formula	functional	remark	result
asymmetric 22.6° grain boundary (13 -11 3)/(7 13 -9) (Σ13) in fcc Ir	RPBE	not checked against measurements	grain-boundary energy γ_GB 1.48 J/m2
the Σ27 (115)[1-10] symmetric tilt grain boundary in diamond-cubic C	DFT-r2SCAN	not checked against measurements; a lower structure may exist	grain-boundary energy, γ_GB 2.721 J/m2; grain-boundary free volume per unit area 0.42 Å
Σ43 (335)[1-10] symmetric tilt grain boundary in diamond-cubic Ge	DFT-PBEsol	not checked against measurements; may depend on the cell's size	grain-boundary energy, γ_GB 0.285 J/m2
Σ11(332)[1-10] symmetric tilt boundary in an fcc Cu bicrystal	DFT-PBEsol	the same calculation in r2SCAN missed its lab check	grain-boundary energy, γ_GB 0.807 J/m2
fcc Al Σ3 (22-1)/(001) [1-10] asymmetric tilt grain boundary	RPBE	the same calculation in r2SCAN missed its lab check	grain-boundary energy, γ_GB 0.339 J/m2
Σ41 (443)[1-10] symmetric tilt grain boundary in CsCl-type RuAl	DFT-PBEsol	not checked against measurements	grain-boundary energy, γ_GB 1.496 J/m2
Σ3 (110) twist grain boundary in fluorite CoSi2	DFT-PBEsol	not checked against measurements; may include another fault beside the boundary; a lower structure may exist	grain-boundary energy, γ_GB 0.671 J/m2
[1-100] symmetric tilt grain boundary with (11-22) boundary plane in hcp Re	RPBE	the same calculation in r2SCAN missed its lab check	grain-boundary energy, γ_GB 0.560 J/m2
the Σ11 (113)[1-10] symmetric tilt grain boundary in bcc Ta	DFT-PBEsol	the same calculation in r2SCAN missed its lab check	grain-boundary energy, γ_GB 1.394 J/m2
asymmetric 46.8° grain boundary (1 -12 8)/(14 -3 2) (Σ19) in fcc Rh	DFT-PBEsol	not checked against measurements	grain-boundary energy γ_GB 1.51 J/m2
the asymmetric 24.7° tilt grain boundary about [110], (-6 6 5)/(-7 7 1) in bcc Mo	RPBE	not checked against measurements	grain-boundary energy γ_GB 1.86 J/m2
the (40-41) twin boundary in WC-type TaN	DFT-PBEsol	not checked against measurements; a lower structure may exist	grain-boundary energy, γ_GB 2.775 J/m2